According to rev-vdW-DF2, Al(iPr-amd)Cl adsorbed on Al-terminated Ni2Al3(10-11) (iPr-amd: N,N'-diisopropylacetamidinate) has an adsorbate-induced work function change, one adsorbate per 1.93 nm² of -0.13 eV and a highest harmonic wavenumber of the adsorbate of 3048 cm⁻¹.